Simulation summary

| Crystal | Symmetry | Method | Remark | Mixing enthalpy with respect to P4/mmm Nb₂VMn₃ and P4/mmm Nb₂CrMn₃ [meV/atom] |
|---|---|---|---|---|
| Nb₄VCrMn₆ | #139 | WC | doubtful: it includes the strain energy of another functional's geometry | -1.597 |